* trigonal Pb2CdSeTe2 (P-3m1), v_Te^× center, 24-atom simulation cell, with respect to the elemental phases: r2SCAN energy of formation 2.2 eV
* Ag2Cu7Al3 (Imm2), neutral Ag-on-Al antisite (next to 2 Ag and 10 Cu), 36-atom cell, from the pure elements: r2SCAN+D4 (remark: doubtful: it includes the strain energy of another functional's geometry) energy of formation 1.1 eV
* monoclinic Ge4SeTe3 (Pm), Se_Te^× center (site 1 of 2), 32-atom simulation cell, with respect to the elemental phases: GAM (remark: doubtful: it includes the strain energy of another functional's geometry) energy of formation -0.5 eV
* HfTi6SiC4 (P-6m2), neutral Ti vacancy (site 3 of 3), 48-atom cell, from the pure elements: PET-MAD-S 1.6 (machine-learned potential) energy of formation 7.1 eV
* La10In3Sb3 (P-62m), neutral In-on-La antisite (14-fold site), 32-atom cell, from the pure elements: PBEsol energy of formation 0.5 eV
* Au4Ag3Bi (Pmma), neutral Au-on-Ag antisite (site 3 of 3), 32-atom cell, from the pure elements: AM05 (remark: doubtful: it includes the strain energy of another functional's geometry) energy of formation 0.1 eV
* monoclinic La6NSe3S2 (C2/m), S_i^× center, 36-atom simulation cell, with respect to the elemental phases: LDA (remark: doubtful: it includes the strain energy of another functional's geometry) energy of formation -2.8 eV
* cubic MgYScAl intermetallic (F-43m), Al_Y^× center, 32-atom simulation cell, with respect to the elemental phases: PBEsol energy of formation 0.9 eV
* FeOBr (P2/c), neutral Br vacancy, 24-atom cell, from the pure elements: rVV10 energy of formation 1.7 eV
* trigonal rubidium calcium vanadium chloride RbCaVCl6 (P312), Rb_i^× center, 27-atom simulation cell, with respect to the elemental phases: PBEsol energy of formation -2.3 eV
* Zr8NO3 (C2/m), neutral O vacancy (site 1 of 2), 36-atom cell, from the pure elements: HSE06 (remark: doubtful: it includes the strain energy of another functional's geometry) energy of formation 5.4 eV
* orthorhombic Al2NP (Pmn21), P_Al^× center (4-fold site), 32-atom simulation cell, with respect to the elemental phases: LDA (remark: doubtful: it includes the strain energy of another functional's geometry) energy of formation 1.9 eV
* orthorhombic In7P3As4 (Imm2), Cu_i^× center, 28-atom simulation cell, with respect to the elemental phases: optPBE-vdW (remark: doubtful: it includes the strain energy of another functional's geometry) energy of formation 1.6 eV
* tetragonal niobium tungsten molybdenum silicide NbWMo2Si8 (P4/mmm), v_Si^× center (next to 4 Mo, 1 Nb and 5 Si), 48-atom simulation cell, with respect to the elemental phases: r2SCAN-L (remark: doubtful: it includes the strain energy of another functional's geometry) energy of formation 2.5 eV
* tetragonal Ru2NiCuAl2 intermetallic (P4mm), Ni_Al^× center (8-fold site), 24-atom simulation cell, with respect to the elemental phases: PET-OMat-S (machine-learned potential) energy of formation 1.6 eV
* orthorhombic Mg5Zn2In intermetallic (Fmmm), O_i^× center, 32-atom simulation cell, with respect to the elemental phases: MACE-MPA-0 (machine-learned potential) energy of formation -4.4 eV